## Bi2 S2 Se1 [P-3m1]
DFT-r2SCAN results
volume: 29 Å³/atom

## L12 CuAu3
DFT-r2SCAN results
formation energy: 0.0 eV/atom
experiment: CuAu3 (phase not stated): formation enthalpy -16.1 kJ/mol, or -0.0417 eV/atom (298 K)